DFT results

Y2MnIr4Ga3 in P-4m2 was studied in r2SCAN, where its d ln μ/d ln V of the magnetic moment μ equals 0.53 and its modulus of hydrostatic compression equals 150 GPa. Within r2SCAN+rVV10, PtCOI2 in C2/c is found to have a number of electrons in occupied 5p states per I atom of 5.2 and a normalized first moment of the occupied I 5p projected density of states about the VBM of -1.91 eV. Sc3MnGa3Ge2 in P-62m was studied in r2SCAN, where its density of electronic states at εF equals 0.52 per eV per atom. Within r2SCAN+U+rVV10, CsCo2AsBr8 in R-3 is found to have an energy above hull (E_hull) of 83 meV atom⁻¹ and a theoretical density of 4.40 g cm⁻³.